Computed values

Crystal  Space group  Method  Plasma frequency [eV]  Rms Fermi velocity [×10⁵ m/s]  Resistivity times mean free path [×10⁻¹⁶ Ω m²]  Lowest plasma frequency [eV]  Highest plasma frequency [eV]  Resistivity times mean free path along best axis [×10⁻¹⁶ Ω m²]
HfPd2Zn3  P6/mmm  DFT (r2SCAN)  5.13  5.23  11.0  4.56  6.12  8.57
Sm11Ni4In9  Cmmm  DFT (r2SCAN)  2.39  3.12  30.2  1.70  3.36  15.8
Sr2Pd3AlSn4  P-4m2, #115  DFT (r2SCAN)  4.68  7.03  16.2  3.38  5.22  13.3
Pd8In2Sn  C2/m  DFT (r2SCAN)  5.71  6.80  11.0  5.36  6.19  10.0
Te3Se  Cmmm, #65  r2SCAN+rVV10  10.11  14.4  7.05  9.96  10.33  6.87
Ba5Ca  C2/m, #12  DFT (r2SCAN)  1.64  3.15  62.1  1.31  1.85  48.4
Cu3Sn  R-3m  DFT (r2SCAN)  5.26  7.74  14.6  4.99  5.39  14.3
ErCuGe  P6_3mc, #186  DFT (r2SCAN)  2.02  4.89  64.7  1.30  2.29  51.5